First-principles data

| crystal | case | functional | remark | E_TS relative to the separated reactants [eV] | surface reaction barrier starting from the adsorbed state [eV] | TS energy on the inhibited surface relative to that on the uninhibited surface, each at its best site [eV] |
|---|---|---|---|---|---|---|
| a-Si₃N₄ with 4.3 NH₂/nm² and 4.3 NH/nm² | reaction RuO4 → RuO4* (in which the surface's Si-N bond parts) at a full inhibitor layer of butanoic acid (bound by nPrCOOH + NH2* → C4H7O2* + NH3; 4.3 per nm²), less one molecule per cell,, 1.16 nm² surface unit cell | r²SCAN+rVV10 | not checked against measurements; from a constrained structure, not a true saddle; its edge-sharing tetrahedra may be unusually reactive; one patch of a glass that a learned potential made; other bonds change too; the slab has a lower form | 3.99 | 4.50 | 3.59 |